Calculated properties

formula & case & theory & remark & result \\
\hline
α-cristobalite SiO2(101) with 4.9 single silanols per nm² & reaction O-H* + Ta(NtBu)(NEtMe)3 → O-Ta(NtBu)(NEtMe)2* + HNEtMe (first ligand exchange), 1.63 nm² cell & RPBE//r2SCAN+rVV10 & not checked against measurements & E_ads before reaction (negative = bound) 0.19 eV; ΔE from infinitely separated reactants to infinitely separated products -0.82 eV; reaction energy from separated reactants to separated products at the most favorable site found -0.91 eV; energy change on going from infinitely separated reactants to surface-bound products, before any desorb 0.17 eV; gaseous product desorption energy -0.99 eV \\
clean Ge(111)-2×2 adatom surface & reaction Ge2H6(g) → Ge2H5* + H* (dissociative adsorption; Ge2H5 goes to the Ge adatom and H to the Ge rest atom) at an adatom and the nearest rest atom (bare Ge and bare Ge), 1.66 nm² surface cell & RPBE//r2SCAN+rVV10 & not checked against measurements & reactant adsorption energy (negative if bound) 0.19 eV; product energy referenced to the separated reactants -0.45 eV \\
H-terminated Si(110) (one H per surface Si atom) & etch step (*Si)(*SiH)2Si• + NF3(g) → (*Si)(*SiH)2SiF + NF2(g) (the dangling bond taking F from NF3), 1.25 nm² surface cell & HSE06-D3(BJ)//r2SCAN+rVV10 with a ωB97M-V cluster correction & not checked against measurements & E_ads of the reactant (negative if bound) -0.09 eV; relative energy of the separated products (separated reactants = 0) -3.30 eV; final-state energy relative to the separated reactants (products still adsorbed) -3.41 eV; desorption energy of the gas-phase product 0.11 eV \\